| crystal | space group | functional | result |
|---|---|---|---|
| Ca3Ag4Sn7 | C2/m | r2SCAN meta-GGA | average volume of calcium atoms by Bader partitioning 15.6 Å³; average volume of silver atoms by Bader partitioning 24.7 Å³; average volume of tin atoms by Bader partitioning 29.0 Å³ |
| Ga1 I6 Rb2 Sc1 | R-3, no. 148 | r²SCAN+rVV10 | average volume of rubidium atoms by Bader partitioning 32.4 Å³; average volume of scandium atoms by Bader partitioning 11.4 Å³; average volume of gallium atoms by Bader partitioning 22.8 Å³; average volume of iodine atoms by Bader partitioning 52.3 Å³ |
| Ca3 Co2 Ga7 | Cmmm, no. 65 | r2SCAN meta-GGA | average volume of calcium atoms by Bader partitioning 14.3 Å³; average volume of cobalt atoms by Bader partitioning 15.2 Å³; average volume of gallium atoms by Bader partitioning 22.3 Å³ |
| B8 Ta3 V1 | P6/mmm, no. 191 | r2SCAN meta-GGA | average volume of tantalum atoms by Bader partitioning 11.2 Å³; average volume of vanadium atoms by Bader partitioning 8.2 Å³; average volume of boron atoms by Bader partitioning 7.9 Å³ |
| Ag1 In1 Mg14 | P4/mmm, no. 123 | r2SCAN meta-GGA | average volume of magnesium atoms by Bader partitioning 17.2 Å³; average volume of silver atoms by Bader partitioning 53.7 Å³; average volume of indium atoms by Bader partitioning 55.2 Å³ |
| C5H5ClCuN3O2 | P21/c, no. 14 | r²SCAN+rVV10 | average volume of copper atoms by Bader partitioning 13.4 Å³; average volume of carbon atoms by Bader partitioning 8.7 Å³; average volume of oxygen atoms by Bader partitioning 17.0 Å³; average volume of nitrogen atoms by Bader partitioning 12.0 Å³; average volume of hydrogen atoms by Bader partitioning 4.5 Å³; average volume of chlorine atoms by Bader partitioning 26.4 Å³ |
| Mn2Ga2Ge | C2/m | r2SCAN meta-GGA | average volume of manganese atoms by Bader partitioning 12.3 Å³; average volume of gallium atoms by Bader partitioning 17.5 Å³; average volume of germanium atoms by Bader partitioning 18.8 Å³ |
| Fe1 Ge1 N1 Sr2 | P21/m, no. 11 | r2SCAN meta-GGA | average volume of strontium atoms by Bader partitioning 20.1 Å³; average volume of iron atoms by Bader partitioning 17.9 Å³; average volume of germanium atoms by Bader partitioning 37.7 Å³; average volume of nitrogen atoms by Bader partitioning 19.4 Å³ |
| Ge1 Rh4 Sn3 Sr2 | P-4m2, no. 115 | r2SCAN meta-GGA | average volume of strontium atoms by Bader partitioning 18.5 Å³; average volume of rhodium atoms by Bader partitioning 23.0 Å³; average volume of tin atoms by Bader partitioning 21.8 Å³; average volume of germanium atoms by Bader partitioning 19.4 Å³ |
| Fe1 Pt9 Ti2 | P4/mmm, no. 123 | r2SCAN meta-GGA | average volume of titanium atoms by Bader partitioning 8.7 Å³; average volume of iron atoms by Bader partitioning 9.8 Å³; average volume of platinum atoms by Bader partitioning 16.9 Å³ |
| Ag2 Au1 Ga1 | P4/mmm, no. 123 | r2SCAN meta-GGA | average volume of silver atoms by Bader partitioning 16.5 Å³; average volume of gold atoms by Bader partitioning 20.5 Å³; average volume of gallium atoms by Bader partitioning 14.5 Å³ |
| Al5 La2 Pt3 | Ibam, no. 72 | r2SCAN meta-GGA | average volume of lanthanum atoms by Bader partitioning 21.6 Å³; average volume of platinum atoms by Bader partitioning 32.9 Å³; average volume of aluminum atoms by Bader partitioning 10.9 Å³ |
| Nb5AlP2 | I4/mcm | r2SCAN meta-GGA | average volume of niobium atoms by Bader partitioning 15.9 Å³; average volume of aluminum atoms by Bader partitioning 16.1 Å³; average volume of phosphorus atoms by Bader partitioning 16.4 Å³ |
| Ti2TaC3 | Pnma | r2SCAN meta-GGA | average volume of titanium atoms by Bader partitioning 7.9 Å³; average volume of tantalum atoms by Bader partitioning 10.5 Å³; average volume of carbon atoms by Bader partitioning 12.2 Å³ |
| P1 Si1 V1 | C2/m, no. 12 | r2SCAN meta-GGA | average volume of vanadium atoms by Bader partitioning 9.1 Å³; average volume of silicon atoms by Bader partitioning 13.2 Å³; average volume of phosphorus atoms by Bader partitioning 14.5 Å³ |
| Pd1 Pt2 Rh1 | R-3m, no. 166 | r2SCAN meta-GGA | average volume of rhodium atoms by Bader partitioning 13.7 Å³; average volume of palladium atoms by Bader partitioning 14.3 Å³; average volume of platinum atoms by Bader partitioning 15.8 Å³ |
| Pt1 Zn4 | I4/m, no. 87 | r2SCAN meta-GGA | average volume of platinum atoms by Bader partitioning 20.3 Å³; average volume of zinc atoms by Bader partitioning 12.4 Å³ |
| Ag1 Br6 K2 Ni1 | I4/m, no. 87 | r²SCAN+U+rVV10 | average volume of potassium atoms by Bader partitioning 22.2 Å³; average volume of silver atoms by Bader partitioning 17.8 Å³; average volume of nickel atoms by Bader partitioning 11.1 Å³; average volume of bromine atoms by Bader partitioning 34.1 Å³ |
| N3 Sc2 Ta1 | Pnma, no. 62 | r2SCAN meta-GGA | average volume of scandium atoms by Bader partitioning 8.5 Å³; average volume of tantalum atoms by Bader partitioning 11.3 Å³; average volume of nitrogen atoms by Bader partitioning 12.4 Å³ |
| PdCr6S8 | R-3 | r2SCAN meta-GGA | average volume of palladium atoms by Bader partitioning 22.5 Å³; average volume of chromium atoms by Bader partitioning 10.3 Å³; average volume of sulfur atoms by Bader partitioning 23.1 Å³ |
| Ag1 As1 O8 S2 | R-3, no. 148 | r2SCAN meta-GGA | average volume of silver atoms by Bader partitioning 19.3 Å³; average volume of arsenic atoms by Bader partitioning 11.3 Å³; average volume of sulfur atoms by Bader partitioning 3.5 Å³; average volume of oxygen atoms by Bader partitioning 13.6 Å³ |
| Al3 Hf3 Ti2 | P63/mcm, no. 193 | r2SCAN meta-GGA | average volume of hafnium atoms by Bader partitioning 18.8 Å³; average volume of titanium atoms by Bader partitioning 12.9 Å³; average volume of aluminum atoms by Bader partitioning 22.4 Å³ |
| Ga2 La1 Pd4 Y1 | Pmc21, no. 26 | r2SCAN meta-GGA | average volume of lanthanum atoms by Bader partitioning 21.1 Å³; average volume of yttrium atoms by Bader partitioning 15.6 Å³; average volume of palladium atoms by Bader partitioning 21.3 Å³; average volume of gallium atoms by Bader partitioning 15.1 Å³ |
| C24H27NO6 | P1, no. 1 | r²SCAN+rVV10 | average volume of carbon atoms by Bader partitioning 9.5 Å³; average volume of hydrogen atoms by Bader partitioning 6.0 Å³; average volume of oxygen atoms by Bader partitioning 16.9 Å³; average volume of nitrogen atoms by Bader partitioning 13.2 Å³ |
| Ca2 O6 Os1 Ru1 | P21/m, no. 11 | r2SCAN meta-GGA | average volume of calcium atoms by Bader partitioning 11.1 Å³; average volume of ruthenium atoms by Bader partitioning 11.3 Å³; average volume of osmium atoms by Bader partitioning 11.1 Å³; average volume of oxygen atoms by Bader partitioning 11.7 Å³ |
| Cs1 Ge2 I7 Rb2 | C2/m, no. 12 | r²SCAN+rVV10 | average volume of cesium atoms by Bader partitioning 41.2 Å³; average volume of rubidium atoms by Bader partitioning 31.9 Å³; average volume of germanium atoms by Bader partitioning 18.7 Å³; average volume of iodine atoms by Bader partitioning 50.9 Å³ |
| Ac2 Mn1 O6 Sc1 | P4/mmm, no. 123 | r²SCAN+U | average volume of manganese atoms by Bader partitioning 7.3 Å³; average volume of scandium atoms by Bader partitioning 7.5 Å³; average volume of actinium atoms by Bader partitioning 20.8 Å³; average volume of oxygen atoms by Bader partitioning 12.5 Å³ |
| Fe4 Ga3 Ge1 Ru8 | R-3m, no. 166 | r2SCAN meta-GGA | average volume of iron atoms by Bader partitioning 9.9 Å³; average volume of ruthenium atoms by Bader partitioning 15.8 Å³; average volume of gallium atoms by Bader partitioning 10.9 Å³; average volume of germanium atoms by Bader partitioning 12.2 Å³ |
| PdGaSn | Pnma | r2SCAN meta-GGA | average volume of palladium atoms by Bader partitioning 19.4 Å³; average volume of gallium atoms by Bader partitioning 17.3 Å³; average volume of tin atoms by Bader partitioning 22.8 Å³ |
| Cl1 I8 Pa2 | C2/m, no. 12 | r²SCAN+rVV10 | average volume of protactinium atoms by Bader partitioning 21.2 Å³; average volume of iodine atoms by Bader partitioning 52.7 Å³; average volume of chlorine atoms by Bader partitioning 31.9 Å³ |
| Ca2 Ni1 Pt4 Si3 | P-4m2, no. 115 | r2SCAN meta-GGA | average volume of calcium atoms by Bader partitioning 12.7 Å³; average volume of nickel atoms by Bader partitioning 12.8 Å³; average volume of platinum atoms by Bader partitioning 24.2 Å³; average volume of silicon atoms by Bader partitioning 12.2 Å³ |
| In2 Ni1 Y5 | Pbam, no. 55 | r2SCAN meta-GGA | average volume of yttrium atoms by Bader partitioning 19.5 Å³; average volume of nickel atoms by Bader partitioning 34.1 Å³; average volume of indium atoms by Bader partitioning 41.5 Å³ |